r2SCAN with spin–orbit coupling run on V-Pd compound V2Pd3 (I4/mmm, No. 139) finished: orbital moment μL of V for spins parallel to [0 1 0.88] = -0.013 Bohr magnetons, orbital moment μL of V for spins parallel to [0 1 −0.02] = -0.002 Bohr magnetons
r2SCAN with spin–orbit coupling run on Mn3PtO8 (manganese platinum oxide) (R-3m, No. 166) finished: Mn orbital moment for magnetization along the c axis = -0.017 Bohr magnetons
r2SCAN with spin–orbit coupling run on Sc-Mg-Ti compound Sc2Mg2Ti (I4/mmm, No. 139) finished: Ti orbital moment for magnetization along [110] = -0.014 Bohr magnetons
r2SCAN with spin–orbit coupling run on K2NaCrH6 (potassium sodium chromium hydride) (Fm-3m, No. 225) finished: Cr orbital moment for magnetization along the c axis = -0.015 Bohr magnetons, orbital moment of Cr for a-axis magnetisation = -0.015 Bohr magnetons
r2SCAN with spin–orbit coupling run on Mn-Fe-Ir-Al compound MnFeIrAl (F-43m, No. 216) finished: Al orbital moment for magnetization along [110] = -0.001 Bohr magnetons
r2SCAN with spin–orbit coupling run on CrCoGaC (chromium cobalt gallium carbide) (P-3m1, No. 164) finished: orbital moment μL of Cr for spins parallel to [0.50 1 −0.34] = -0.007 Bohr magnetons, orbital moment μL of Co for spins parallel to [0.50 1 −0.34] = 0.004 Bohr magnetons, orbital moment μL of Cr for spins parallel to [0.50 1 0.12] = 0.006 Bohr magnetons, orbital moment μL of Co for spins parallel to [0.50 1 0.12] = 0.005 Bohr magnetons
r2SCAN with spin–orbit coupling run on Fe-Ir-Al compound FeIr5Al4 (P4/mmm, No. 123) finished: Fe orbital moment for magnetization along the c axis = 0.062 Bohr magnetons, orbital moment of Fe for a-axis magnetisation = 0.073 Bohr magnetons
r2SCAN with spin–orbit coupling run on Mn-Pt-Ag compound MnPt6Ag (P4/mmm, No. 123) finished: Mn orbital moment for magnetization along the c axis = 0.030 Bohr magnetons, orbital moment of Mn for a-axis magnetisation = 0.031 Bohr magnetons